Calculated properties

gaseous TiCl2(NMe2)2, name: dichlorobis(dimethylamido)titanium / PBE0-D3(BJ)//ωB97X-D3(BJ) (remark: not checked against measurements) / vertical ionization energy 8.45 eV / adiabatic ionization energy 7.69 eV / vertical electron affinity 0.73 eV / adiabatic electron affinity 1.43 eV / anion vertical detachment energy 1.85 eV
a-In–Ga–Zn–O with cation ratio In:Ga:Zn = 1:3:6, O atom (of those within 4 Å) whose 1s level changes most at an O vacancy (charge 0) / HSE06 ΔSCF on r2SCAN geometries (remark: not checked against measurements; a learned potential made the glass; some sites may ionize in a larger cell; some sites include a lasting rearrangement of the glass) / core-level O 1s binding-energy shift (relative to its element's mean in the defect-free film, mean over 17 sites) -0.03 eV / core-level O 1s binding-energy shift (relative to its element's mean in the defect-free film, lowest of 17 sites) -0.76 eV / core-level O 1s binding-energy shift (relative to its element's mean in the defect-free film, highest of 17 sites) 1.32 eV / scatter (1σ) of the core-level O 1s binding-energy shift (over 17 sites) 0.51 eV / core-level O 1s binding-energy shift (relative to its element's mean in the defect-free film, mean over the 3 sites where it's bonded to 2 Ga and 1 Zn) 0.08 eV / core-level O 1s binding-energy shift (relative to its element's mean in the defect-free film, mean over the 6 sites where it's bonded to 1 Ga and 3 Zn) 0.15 eV